Calculated properties

1. free-standing (110) slab of polar orthorhombic (Pca21) ZrO$_{2}$ with 8 cation layers, c-axis polarization, 1 HCl added to each side of the slab, in-plane cell area 37 Å²: r2SCAN+rVV10 (remark: not checked against measurements; sensitive to the arrangement of H; the k-mesh can miss a band edge) electron affinity measured from the bulk E$_{C}$ to the mean of the two surface vacuum levels 3.66 eV
2. P42/nmc tetragonal HfO$_{2}$, Ba on 3.12% of cation sites, compensating O vacancies on 1.56% of O sites, lattice-matched to the polar phase's (001) plane under +2% biaxial strain, own minimum-energy orientation, cation disorder from a single Hf$_{31}$BaO$_{63}$ SQS: r2SCAN+rVV10 (remark: not checked against measurements; the tetragonal cell is distorted, and is tetragonal only on average) computed energy band gap (counting any defect levels) 4.58 eV
3. indium arsenide (InAs) [F$\bar{4}$3m], Sn on In's site at the antiphase boundary on (110), with an in-plane translation away from the ideal structure, q = +1: PBEsol on r2SCAN geometries (remark: not checked against measurements; the reference site may not be converged) segregation energy at the site closest to the fault plane (negative = bound) -0.237 eV
4. gas-phase dissociative electron attachment e⁻ + Ir(hfac)(C2H4) → Ir(C2H4) + hfac⁻, hfac: hexafluoroacetylacetonato: r2SCAN-D4//ωB97X-D3(BJ) (remark: not checked against measurements) thermochemical reaction threshold ΔE(0 K) 0.11 eV
5. 2H-molybdenum disulfide, substitutional calcium impurity at the molybdenum site (Ca$_{Mo}$): DD-RSH-CAM (remark: a further charge may be stable) highest thermodynamically stable charge state 0.00 e
6. alpha-quartz SiO2 [P3221], C on O's site next to interstitial Cu, charge +1, spin 1, about C1 symmetry, nucleus: Cu with 1 C at 1.90 Å and 3 O at 2.05 to 2.11 Å, part of the defect, 1.9 Å from the atom with the most spin: DD-PBE0 on HSE06 geometries (remark: not checked against measurements; the ground state is unsure) C$_{Q}$(⁶³Cu) -62.6 MHz
7. loss of OH from In(OH)$_{2}$ to give In(OH) in the gas phase: B2GP-PLYP-D3(BJ)//ωB97X-D3(BJ) (remark: not checked against measurements) bond strength (BDE, 0 K) 1.66 eV
8. gas-phase ion-pair formation e⁻ + RhMe3 → RhMe2⁺ + CH3⁻ + e⁻: B2GP-PLYP-D3(BJ)//ωB97X-D3(BJ) (remark: not checked against measurements; a ground state's spin is unsure) thermochemical reaction threshold ΔE(0 K) 10.55 eV
9. Hf2Ni2Sn [P4/mbm]: TASK (remark: not checked against measurements; the lattice has imaginary phonons at 295 K in one or more functionals) Fermi surface area (both spin channels included) 17.8 Å⁻², v$_{F}$ (Fermi-surface average) 5.89 ×10⁵ m/s, density of states at the Fermi level 0.328 states/(eV atom)
10. gaseous Al2(C2H6NO)2(Et)4 (C2H6NO has SMILES NCC[O-]), from the crystal with space group P21/c, 2 formula units per primitive cell: rev-vdW-DF2 permanent electric dipole moment (μ) 0.00 D, lowest harmonic wavenumber 33 cm-1, d$_{avg}$(Al–O) 1.910 Å, d$_{avg}$(Al–C) 1.999 Å, d$_{avg}$(Al–N) 2.250 Å
11. a-Ga-Zn-O (cation ratio Ga:Zn = 1:5), Zn atom (neighbours O at 1.93, 1.95, 1.97 and 2.07 Å; nearest metal Zn at 2.77 Å; 2.82 Å from the defect) at an O vacancy (charge +1; the missing O was bonded to 1 Ga and 2 Zn; nearest metals Zn at 1.7 Å, Zn at 1.8 Å, Ga at 2.5 Å, Zn at 2.7 Å and Zn at 2.8 Å): HSE06 on r2SCAN geometries (remark: not checked against measurements; a learned potential made the glass; the isotropic part lacks core polarization; this form is never the stable one in HSE06) isotropic part of the ⁶⁷Zn hyperfine interaction -12.3 MHz, principal ⁶⁷Zn hyperfine coupling constant of smallest magnitude -10.2 MHz, intermediate-magnitude ⁶⁷Zn A-tensor principal component -12.5 MHz, largest-magnitude principal component of the zinc-67 hyperfine interaction -14.4 MHz
12. an isolated pair of neutral Mg and Pb atoms, lowest electronic state found, relative to the separate atoms: scalar-relativistic Hartree-Fock (remark: not checked against measurements; lacks spin-orbit coupling, which matters here) E$_{int}$ at R = 1 Å 132.6 eV, E$_{int}$ at R = 1.1 Å 86.32 eV, E$_{int}$ at R = 1.2 Å 57.53 eV, E$_{int}$ at R = 1.3 Å 39.24 eV, E$_{int}$ at R = 1.4 Å 27.26 eV, E$_{int}$ at R = 1.5 Å 19.21 eV
13. niobium (Nb) [Im$\bar{3}$m], free-standing 1.06 nm diameter [100] nanowire, 16 atoms per unit cell, T = 300 K, transport along the wire axis: PBEsol + non-self-consistent spin-orbit coupling on rescaled r2SCAN geometries (remark: not checked against measurements; the k-mesh may miscount a channel; run without spin, though it may be magnetic) ballistic conductance G with a rigid -0.2 eV shift of the Fermi level 11.2 G₀, ballistic conductance G with a rigid -0.1 eV shift of the Fermi level 11.0 G₀, ballistic conductance G with a rigid +0.1 eV shift of the Fermi level 13.1 G₀, ballistic conductance G with a rigid +0.2 eV shift of the Fermi level 16.4 G₀
14. monoclinic ZrO$_{2}$, space group P21/c, doped with magnesium (6.25% of cation sites) and containing 3.12% compensating oxygen vacancies, zero stress, one Zr$_{30}$Mg$_{2}$O$_{62}$ special quasirandom structure (SQS): r2SCAN+rVV10 ρ 5.611 g cm⁻³, effective frequency of the polar phonons 350 cm-1
15. amorphous indium gallium zinc oxide with an atomic ratio of In:Ga:Zn = 4:2:3, O atom (bonded to 2 In and 2 Zn at 1.97 to 2.17 Å), quenched, defect-free, sample ID 2: LAK on r2SCAN geometries (remark: such values missed their lab check; a learned potential made the glass; the sign means little, as η is near 1) ¹⁷O C_Q 1.95 MHz
16. thermal ALD of RhSi on Si-terminated MnP-type RhSi(011) (b < a < c) using [RhCl(PF3)2]2 followed by SiH3N(CH3)2, doses: 10 Pa for 2 s then 100 Pa for 10 s, with 5 s purges: a mean-field microkinetic model on optB88-vdW//rev-vdW-DF2 (worse than guessing on published processes) (remark: this model missed its lab check; growth from the precursor alone may be false; some by-products' volatility is assumed; saturation is unsure, as dense layers rebuild the surface; no growth of RhSi; that may be false, as this functional puts deposition too far uphill) net Rh growth per cycle at 100 °C 0.00 atoms/nm², net Si growth per cycle at 100 °C 0.00 atoms/nm²